DFT results

Formula; Space group; Case; Method; Remark; Result
tetragonal CrZrNbN3; I4mm; -; SevenNet-0 (machine-learned potential); without LO-TO splitting; highest-frequency Γ mode without LO–TO splitting 510 cm-1
monoclinic GaIn3N2Sb2; Pm; +2.4% [001] uniaxial strain; OFR2; doubtful: the average over energy may be far from the value at the Fermi level itself, and can even change the other way; density of states N(E) averaged over approximately EF ± 0.2 eV 0.335 states/eV per atom
tetragonal TaRhAl5; P4/mmm; -; r2SCAN; -; "density of states N(E) averaged over approximately EF ± 0.2 eV 0.419 states/eV per atom; Hill shear modulus 73.17 GPa; modulus of elasticity (Hill average) 187.0 GPa; elastic stiffness coefficient c11 241.6 GPa; elastic stiffness coefficient c12 68.79 GPa; elastic stiffness coefficient c13 97.23 GPa"
GaAl4N5; I-4; +2% uniaxial strain along [110]; GW (G0W0@r²SCAN); -; calculated energy gap 4.69 eV